Simulation summary

antipolar Pbca phase of Hf0.5Zr0.5O2 with Gd substituted on 6.25% of the cation sites and 1.56% of the O sites vacant for charge compensation, clamped to the polar phase's (001) plane at -2% biaxial strain, in its own lowest orientation, one quasi-random Hf15Zr15Gd2O63 cell
functional: r²SCAN+rVV10
volume/cation: 33.71 Å3
average biaxial film stress σ_f (compressive negative): 0.0 GPa